Simulation summary

RPBE//rev-vdW-DF2 run on CH3C(C)CH3(ads) → CH3C(C)CH2(ads) + H(ads) on the Rh(111) surface (remark: not checked against measurements) finished: reaction energy relative to isolated adsorbed species, without coadsorbate interactions = 0.20 eV
optB88-vdW//rev-vdW-DF2 run on the reaction SiH2I2* → SiHI2* + H* on Si-terminated CoSi2(111) precovered with 16.1 Si per nm², 1.12 nm² cell (remark: not checked against measurements) finished: reaction energy relative to isolated adsorbed species, without coadsorbate interactions = -0.86 eV
optB88-vdW//rev-vdW-DF2 run on reaction Ir(EtCp)(CO)2* → Ir(EtCp)(CO)* + CO* on Ir(111) (remark: this method puts whole depositions too far uphill) finished: reaction energy relative to isolated adsorbed species, without coadsorbate interactions = -0.61 eV
rev-vdW-DF2 run on CCHCHCHCC(ads) → CCHCCHCC(ads) + H(ads) on the Ru(10-15) surface (remark: not checked against measurements) finished: reaction energy relative to isolated adsorbed species, without coadsorbate interactions = 0.53 eV
r2SCAN+rVV10//rev-vdW-DF2 run on reaction HMe-amd* → Me-amd* + H* on Al-terminated θ-CuAl2(001), HMe-amd: N,N'-dimethylacetamidine, Me-amd: N,N'-dimethylacetamidinate (remark: not checked against measurements) finished: reaction energy relative to isolated adsorbed species, without coadsorbate interactions = 0.00 eV
optB88-vdW//rev-vdW-DF2 run on the reaction Al(iPr-amd)* → Al* + iPr-amd* on Al/Ni-terminated NiAl(110), iPr-amd: N,N'-diisopropylacetamidinate (remark: this method puts whole depositions too far uphill) finished: reaction energy relative to isolated adsorbed species, without coadsorbate interactions = 1.28 eV
rev-vdW-DF2//r2SCAN+rVV10 run on W(110) (clean surface), reaction HfCp(NMe2)3 → Hf(C5H5)(NMe2)2* + NMe2* (HfCp(NMe2)3 = (cyclopentadienyl)tris(dimethylamido)hafnium) at a full inhibitor layer of butyl(dimethylamino)dimethylsilane (bound by SiMe2(nBu)(NMe2) → SiC8H20N* + ½ H2; 2.0 per nm²), less one molecule per cell,, 1.48 nm² of surface per supercell (remark: not checked against measurements; other bonds change too) finished: adsorbed-product state energy with respect to the isolated reactants = -1.85 eV
RPBE//r2SCAN+rVV10 run on Cu(111) (clean surface), reaction C5H4N* + H2O → pyridine + OH* at a full inhibitor layer of pyridine (bound by pyridine → C5H4N* + ½ H2; 4.7 per nm²), 1.48 nm² of surface per supercell (remark: r2SCAN+rVV10 missed its lab check on layers' densities and losses) finished: adsorbed-product state energy with respect to the isolated reactants = 0.14 eV, ΔEr for non-interacting reactants going to non-interacting products = -1.06 eV, energy required to desorb the gaseous product = -1.19 eV
RPBE//rev-vdW-DF2 run on the reaction Ti(N(CH3)2)2* → Ti(N(CH3)2)* + N(CH3)2* on N/Ti-terminated TiN(100) (remark: this method puts whole depositions too far uphill) finished: reaction energy relative to isolated adsorbed species, without coadsorbate interactions = 1.49 eV
rev-vdW-DF2//r2SCAN+rVV10 run on Mo(110) (clean surface), reaction SiMe3(NMe2) → SiC4H12N* + CH3* (SiMe3(NMe2) = (dimethylamino)trimethylsilane), 1.12 nm² of surface per supercell (remark: not checked against measurements) finished: reaction energy from the separated reactants to the adsorbed products, with the surface annealed = -2.03 eV
rev-vdW-DF2//r2SCAN+rVV10 run on silanol-terminated SiO2(101) in the α-cristobalite structure, αOH = 4.9 OH/nm² (single silanols only), reaction O-Zr(NMe2)3* + NH3 → O-Zr(NH2)(NMe2)2* + HNMe2 (co-reactant's ligand exchange; following O-H* + Zr(NMe2)4 → O-Zr(NMe2)3* + HNMe2; the grafted Zr is bonded to one O and one OH of the surface), slab model with a 1.63 nm² lateral cell (remark: not checked against measurements; other bonds change too) finished: energy change on going from the separated reactants to the separated products = -0.94 eV, E_rxn with the gaseous product still adsorbed, relative to the separated reactants = -1.70 eV, energy of desorption of the gaseous product = 0.76 eV
RPBE//rev-vdW-DF2 run on the reaction Co(EtCp)* → Co* + (EtCp)* on Co(0001) (remark: this method puts whole depositions too far uphill) finished: reaction energy relative to isolated adsorbed species, without coadsorbate interactions = 0.76 eV
optB88-vdW//rev-vdW-DF2 run on elementary step *HfNCl2 → *HfCl2 + *N on the Hf/N-terminated (100) facet of HfN (remark: this method puts whole depositions too far uphill; the program warned about an electronic state) finished: reaction energy relative to isolated adsorbed species, without coadsorbate interactions = 2.29 eV
ωB97M-V//r2SCAN+rVV10 run on Cl-covered Ge(110), reaction GeH4(g) + Cl* → GeH3* + HCl(g) (exchange with a surface group; the two bonds swap partners) at a surface Ge atom, 1.36 nm² cell (remark: not checked against measurements; a state may be no true minimum; includes the strain of a crowded layer) finished: E_rxn with the gaseous product still adsorbed, relative to the separated reactants = 2.05 eV
r2SCAN on r2SCAN+rVV10 geometries run on non-crystalline InGaZnO4, reaction Ga-O + HF → Ga-F + H-O of one molecule with one Ga-O bond, attack on the Ga of an GaO4 unit at one 1.84 Å bond chosen for a low saddle point, leaving O shared by 3 Ga at 114° and 152° to that bond (remark: the same calculation in r2SCAN+rVV10 missed its lab check on reaction energies; a learned potential made the glass; other bonds change too; the search is unsure in glasses with a metal; the molecule falls apart with no barrier; the attacked bond doesn't fully break) finished: ΔEr with respect to the isolated gas molecule and the empty glass host (exothermic if < 0) = -0.65 eV
r2SCAN+rVV10//rev-vdW-DF2 run on SiHBr3* → SiHBr2* + Br* on the Si-terminated NbSi2(10-12) surface (remark: not checked against measurements) finished: reaction energy relative to isolated adsorbed species, without coadsorbate interactions = -1.33 eV
RPBE//rev-vdW-DF2 run on dissociation step *CH3NH → *CH3 + *NH on the (110) facet of CoAl terminated by both Al and Co (remark: not checked against measurements) finished: reaction energy relative to isolated adsorbed species, without coadsorbate interactions = -0.44 eV
RPBE//rev-vdW-DF2 run on elementary step AlClI* → AlI* + Cl* at the Al/Sc-terminated (111) surface of Al3Sc (remark: this method puts whole depositions too far uphill) finished: reaction energy relative to isolated adsorbed species, without coadsorbate interactions = -0.10 eV
rev-vdW-DF2 run on bond cleavage in N(CH3)2* yielding CH3NCH2* + H* on ε-TaN(10-11) terminated by N atoms (remark: not checked against measurements) finished: reaction energy relative to isolated adsorbed species, without coadsorbate interactions = -1.17 eV
optB88-vdW//r2SCAN+rVV10 run on Si(100)-(2×1):H with one H per dimer atom, reaction Ru(PhEt)(Et-chd) → Ru(PhEt)* + Et-chd (Ru(PhEt)(Et-chd) = (1-ethyl-1,4-cyclohexadiene)(ethylbenzene)ruthenium), 1.18 nm² of surface per supercell (remark: not checked against measurements; other bonds change too) finished: ΔEr for non-interacting reactants going to non-interacting products = -0.74 eV
r2SCAN+rVV10//rev-vdW-DF2 run on *CHNH → *CH + *NH on the Si-terminated (111) facet of NiSi2 (remark: not checked against measurements) finished: reaction energy relative to isolated adsorbed species, without coadsorbate interactions = 0.81 eV
optB88-vdW//r2SCAN+rVV10 run on amorphous Al2O3 film surface with an areal OH density of 7.2/nm², reaction [C2H5O]* + Ru(tmm)(CO)3 → [C2H5O]Ru(tmm)(CO)2* + CO (Ru(tmm)(CO)3 = tricarbonyl(trimethylenemethane)ruthenium) at a full inhibitor layer of ethanol (bound by EtOH + OH* → C2H5O* + H2O; 5.4 per nm²), less one molecule per cell,, 1.11 nm² of surface per supercell (remark: not checked against measurements; one patch of a glass that a learned potential made; the separated products may be too high; the slab has a lower form) finished: ΔEr for non-interacting reactants going to non-interacting products = 0.97 eV
optB88-vdW//r2SCAN+rVV10 run on Si0.5Ge0.5(100)-(2×1) with the dangling bond of each dimer atom saturated by one H, reaction Ge-H* + PCl3 → Ge-Cl* + PHCl2, 1.22 nm² of surface per supercell (remark: not checked against measurements; one random arrangement of the alloy) finished: adsorbed-product state energy with respect to the isolated reactants = -0.82 eV, ΔEr for non-interacting reactants going to non-interacting products = -0.44 eV, energy required to desorb the gaseous product = 0.37 eV
optB88-vdW//rev-vdW-DF2 run on reaction Al(N(CH3)2)3* → Al(N(CH3)2)2* + N(CH3)2* on Al-terminated Al3Ta(110) (remark: this method puts whole depositions too far uphill) finished: reaction energy relative to isolated adsorbed species, without coadsorbate interactions = -0.01 eV
optB88-vdW//rev-vdW-DF2 run on the reaction cyclo[CH2CH2CH2CH2CHCH]* → cyclo[CH2CH2CH2CHCHCH]* + H* on Si-terminated C49-TiSi2(021) (axes a < c < b) (remark: not checked against measurements; the surface itself rearranges) finished: reaction energy relative to isolated adsorbed species, without coadsorbate interactions = 0.19 eV
r2SCAN on r2SCAN+rVV10 geometries run on amorphous HfO2, reaction Hf-O + CH3OH → Hf-OCH3 + H-O of one molecule with one Hf-O bond, lowest found in a search over such bonds (remark: the same calculation in r2SCAN+rVV10 missed its lab check on reaction energies; a learned potential made the glass; the search is unsure in glasses with a metal; the attacked bond doesn't fully break) finished: ΔEr with respect to the isolated gas molecule and the empty glass host (exothermic if < 0) = 0.20 eV